* diamond-cubic Ge, interstitial titanium atom: DFT-r2SCAN Bader charge on Ti for defect charge state q = +2 1.22 e, Bader charge on Ti for defect charge state q = +1 1.10 e
* diamond cubic Si [Fd-3m], interstitial Ti: DFT-r2SCAN (remark: may be far off, from a poor partition) Bader charge on Ti for defect charge state q = +2 1.21 e, Bader charge on Ti for defect charge state q = +1 1.12 e
* ordered In0.125Al0.875N [Cm], titanium substitutional on indium, atomically ordered alloy: DFT-r2SCAN Bader charge on Ti for defect charge state q = +1 2.05 e
* adsorbate-free rutile-type TiO2(110), top Ti atom (originally bonded to 5 O) carrying 4 hfac (the surface has 4 H on its O atoms), cell area 1.15 nm²: r²SCAN+rVV10 (remark: crowded by its periodic images; sensitive to the slab's thickness) atoms-in-molecules (AIM) Bader charge of Ti 2.37 e, Q_Bader(ligands, total) -2.69 e, outward shift of the Ti atom 3.45 angstrom, shortest titanium–surface bond length 1.82 angstrom, number of surface atoms still bonded to the Ti atom 1
* alpha-Si3N4, interstitial titanium atom: DFT-r2SCAN (remark: this charge state isn't settled) Bader charge on Ti for defect charge state q = +3 1.88 e, Bader charge on Ti for defect charge state q = +2 1.50 e, Bader charge on Ti for defect charge state q = +1 1.12 e, Bader charge on Ti for defect charge state q = 0 0.86 e, Bader charge on Ti for defect charge state q = -3 1.06 e
* ceria (CeO2), interstitial titanium atom: DFT-r2SCAN Bader charge on Ti for defect charge state q = +4 2.19 e, Bader charge on Ti for defect charge state q = +2 1.78 e
* CaF2 [Fm-3m], interstitial titanium atom: DFT-r2SCAN Bader charge on Ti for defect charge state q = +2 1.63 e, Bader charge on Ti for defect charge state q = +1 1.20 e, Bader charge on Ti for defect charge state q = 0 0.88 e
* Ti on Mo's site in free-standing monolayer 2H-MoS2: DFT-HSE06 (remark: such sites, shapes and spins missed their lab check) QB(Ti) at q = -1 1.71 e, total spin magnetisation (q = -2) 0.0 μ_B, Ti–S bond length to the nearest neighbor (q = -2) 2.39 angstrom, QB(Ti) at q = -2 1.70 e
* zinc-blende GaAs [F-43m], interstitial Ti: DFT-r2SCAN Bader charge on Ti for defect charge state q = +2 1.27 e, Bader charge on Ti for defect charge state q = +1 1.10 e
* wurtzite BeO [P63mc], Ti on Be's site: DFT-r2SCAN (remark: this charge state isn't settled; may be far off, from a poor partition) Bader charge on Ti for defect charge state q = -2 0.59 e
* zinc-blende InP, interstitial titanium atom: r²SCAN+rVV10 Bader charge on Ti for defect charge state q = +3 1.45 e, Bader charge on Ti for defect charge state q = +2 1.30 e, Bader charge on Ti for defect charge state q = +1 1.09 e
* Ti substituting for Mo adjacent to V_Se in free-standing monolayer 2H-MoSe2: DFT-HSE06 (remark: such sites, shapes and spins missed their lab check) QB(Ti) at q = -1 1.57 e, total spin magnetisation (q = -2) 0.0 μ_B, Ti–Se bond length to the nearest neighbor (q = -2) 2.50 angstrom, QB(Ti) at q = -2 1.55 e
* BN [F-43m], interstitial Ti: DFT-r2SCAN Bader charge on Ti for defect charge state q = +4 1.96 e, Bader charge on Ti for defect charge state q = +2 1.32 e, Bader charge on Ti for defect charge state q = 0 1.24 e, Bader charge on Ti for defect charge state q = -1 1.09 e
* rhombohedral AlLaO3, interstitial titanium atom: DFT-r2SCAN (remark: the guest may have taken a host atom's site) Bader charge on Ti for defect charge state q = +4 2.26 e
* YAG (Al5Y3O12), interstitial titanium atom: DFT-r2SCAN Bader charge on Ti for defect charge state q = +4 2.27 e, Bader charge on Ti for defect charge state q = +3 1.89 e, Bader charge on Ti for defect charge state q = +2 1.53 e, Bader charge on Ti for defect charge state q = +1 1.41 e, Bader charge on Ti for defect charge state q = 0 1.37 e
* tellurantimony (Sb2Te3), interstitial titanium atom: r²SCAN+rVV10 (remark: this charge state isn't settled) Bader charge on Ti for defect charge state q = +2 1.33 e, Bader charge on Ti for defect charge state q = +1 1.33 e
* B-Ta2O5, interstitial titanium atom: DFT-r2SCAN Bader charge on Ti for defect charge state q = +4 2.33 e, Bader charge on Ti for defect charge state q = +3 2.09 e
* α-Al2O3, interstitial titanium atom: DFT-r2SCAN (remark: this charge state isn't settled) Bader charge on Ti for defect charge state q = +2 1.38 e, Bader charge on Ti for defect charge state q = +1 0.81 e
* HfZrO4 [P-1], interstitial Ti, an ordered alloy: DFT-r2SCAN (remark: this charge state isn't settled) Bader charge on Ti for defect charge state q = 0 1.33 e
* wurtzite AlN [P63mc], titanium substitutional on aluminum: DFT-r2SCAN Bader charge on Ti for defect charge state q = +1 2.06 e, Bader charge on Ti for defect charge state q = 0 1.79 e, Bader charge on Ti for defect charge state q = -1 1.45 e
* m-ZrO2, interstitial titanium atom: DFT-r2SCAN (remark: this charge state isn't settled) Bader charge on Ti for defect charge state q = 0 1.32 e
* ordered Sc0.125Al0.875N [Cm], interstitial titanium atom, atomically ordered alloy: DFT-r2SCAN Bader charge on Ti for defect charge state q = +4 1.98 e, Bader charge on Ti for defect charge state q = +3 1.65 e, Bader charge on Ti for defect charge state q = +2 1.30 e, Bader charge on Ti for defect charge state q = +1 0.90 e, Bader charge on Ti for defect charge state q = -1 0.83 e, Bader charge on Ti for defect charge state q = -3 0.52 e
* tetragonal GeO2, titanium substitutional on germanium: DFT-r2SCAN Bader charge on Ti for defect charge state q = 0 2.40 e